DFT results

[HSEsol] AlGaInTe4 (space group I-4): calculated Eg = 0.0 eV
[DFT-r2SCAN] Al4As10Ga2InSc3 (space group C2): me* = 0.40 m0
[optB88-vdW] HfSi8Ti2Zr (space group Pm): N(E) within ~0.4 eV of EF = 0.295 states/eV per atom
[DFT-PBEsol] Co2Rh3V3 (space group Immm), at 4 GPa: d_max from Co to its first coordination shell = 2.566 Å, volumetric strain = -1.491 %
[HSE06+BSE] AsSeCl (space group P21/m): median photon energy of the optical transitions = 3.766 eV
[MS0] BaCaS4Sr2 (space group Cmmm), -1% biaxial strain in the (001) plane: V/N = 28 Å3/atom
[DFT-r2SCAN] B2F2O3Sr (space group P31m) (remark: doubtful): hole effective mass (harmonic mean over directions) = 1.981 m0
[LAK] C5H13Cl3N2Zn (space group P2_1) (remark: doubtful): hole effective mass (harmonic mean over directions) = 3.658 m0
[LAK] HfLi4Na4O8Zr (space group P-1): calculated smallest direct gap = 3.919 eV
[DFT-HSE06] Al4SiO4 (space group Cmc21): photon energy at which the absorption coefficient reaches 10 μm⁻¹ = 4.632 eV, reflectivity at 589 nm = 11.01 %, refractive index at a wavelength of 589 nm = 1.993, extinction coefficient at 589 nm = 0.000, refractive index at a wavelength of 193 nm = 1.741, extinction coefficient at 193 nm = 1.643
[r2SCAN+rVV10] CdGe3Zn2O6 (space group Cmm2): N(E) within ~0.4 eV of EF = 0.189 states/eV per atom
[DFT-PBEsol] CoHfNbSi2 (space group C2/m), +3% biaxial strain in the (010) plane: N(E) within ~0.2 eV of EF = 0.623 states/eV per atom, E_strain = 22.65 meV per atom, average of the two in-plane principal stresses (tension taken as positive) = 7.891 GPa
[SevenNet-0 (machine-learned potential)] La3Ni2Sn7 (space group Cmmm), -2.4% uniaxial strain along [010], other dimensions held: E_strain = 4.516 meV per atom, uniaxial stress (tension positive) = -2.470 GPa
[DFT-r2SCAN] FN5Y6 (space group C2/m), +2% biaxial strain in the (001) plane: d_max from N to its first coordination shell = 2.514 Å, strain component in the direction normal to (001) = -1.078 %
[TM] W4NiGaS8 (space group F-43m): N(E) within ~0.4 eV of EF = 0.436 states/eV per atom
[DFT-PBEsol] Fe5Si7 (space group I4mm), -3% biaxial strain in the (001) plane: N(E) within ~0.4 eV of EF = 0.788 states/eV per atom, spin polarization ratio near the Fermi energy = -22.30 %, largest local magnetic moment (spin contribution) = 0.522 Bohr magnetons, average of the two in-plane principal stresses (tension taken as positive) = -9.896 GPa
[DFT-r2SCAN] FePtRuV (space group Pmmm) (remark: doubtful): N(E) within ~0.2 eV of EF = 0.690 states/eV per atom, mean magnitude of the group velocity on the Fermi surface = 3.880 10⁵ m/s, spin polarization ratio near the Fermi energy = -51.43 %, largest local magnetic moment (spin contribution) = 3.093 Bohr magnetons
[DFT-r2SCAN] MoNbW6 (space group P4/mmm): N(E) within ~0.2 eV of EF = 0.351 states/eV per atom
[DFT-PBEsol] Ag7F31Zr6 (space group R-3), +0.5% uniaxial strain along [11-20]: calculated Eg = 2.6 eV
[r2SCAN+D3(BJ)] Hf2Zr2Se7Te (space group Cm): heat of formation = -1.5 eV/atom
[DFT-HSE06] InLuO3 (space group R3c): bulk modulus = 166 GPa
[TM] Cd3S3Se2Zn2 (space group Imm2) (remark: doubtful: it includes the strain energy of another functional's geometry): heat of formation = -0.6 eV/atom
[DFT-PBEsol] Au2Sc2Zn3 (space group C2/m), +2.4% biaxial strain in the (100) plane: N(E) within ~0.2 eV of EF = 0.480 states/eV per atom, E_strain = 8.039 meV per atom, average of the two in-plane principal stresses (tension taken as positive) = 3.207 GPa
[DFT-PBEsol] NaS2Sb (space group C2/m), +1.5% biaxial strain in the (001) plane: average of the two in-plane principal stresses (tension taken as positive) = 1.478 GPa